## transition state of the gas-phase abstraction Pt(CH3)2(cod) + H → Pt(cyclo[CH2CH2CHCHCH2CHCHCH])(CH3)2 + H2, doublet path; cod: 1,5-cyclooctadiene
ωB97X-D3(BJ) results
imaginary-mode wavenumber (magnitude): 1404 cm⁻¹
Hirshfeld charge of the first reactant fragment: 0.03 e
summed atomic spin populations Σρ_spin of the reactant 1 fragment: 0.51

## single C-for-Ta substitution 4.0 Å under the terminating Al plane of Al₃Ta(110), C displaced from the lattice site after relaxation
RPBE on rescaled rev-vdW-DF2 geometries results
remark: the same calculation in rev-vdW-DF2 missed its lab check on pure metals
substitution energy E_subst with CH₄ gas minus 2 H₂ as the C source and solid Ta as the Ta sink: 4.72 eV

## gaseous SnCl2(NMe2), name: dichloro(dimethylamido)tin
binary-encounter-Bethe (BEB) theory on Hartree-Fock orbitals with an ωB97M-V threshold results
remark: not checked against measurements; its ionization threshold is unsure
maximum total electron-impact ionization cross section: 17.6 Å²
peak position of the electron-impact ionization cross section: 68 eV

## WH₂Cl₄ → WH₂Cl₃ + Cl (gas phase)
B2GP-PLYP-D3(BJ)//ωB97X-D3(BJ) results
remark: not checked against measurements; a structure keeps a stray imaginary mode
BDE(0 K): 2.81 eV